Calculated properties

When a neutral vacant lead site (VPb) in Li8 Pb3 (space group R3̄m, rhombohedral) (6c position, (x, y, z) = (0, 0, 0.45), lead-rich environment) is calculated with DFT (r2SCAN), the formation energy is 1.42 eV.

We ran DFT (r2SCAN) on the dilute limit of In doping in L12 Fe₃Ge (remark: it replaces Ge) and found that its heat of solution at saturation is 0.84 eV, its change of volume is 5.7 Å³ per solute atom and its solute moment is -0.1 μB.

When a substitutional magnesium impurity at the copper site (MgCu) in Cu1 Ho1 S2 (space group Pnma, orthorhombic) (optimal growth conditions for forming the defect) is calculated with r²SCAN with HSE06 band edges, the formation energy with Fermi level in mid gap is 1.09 eV.

We ran DD-RSH-CAM on a vacant silver site (VAg) in Ag1 Cd1 Cu1 Si1 Te4 (space group I4̄, tetragonal) and found that its transition level above valence band (0/-1) is 0.04 eV and its transition level below conduction band (0/-1) is 1.35 eV.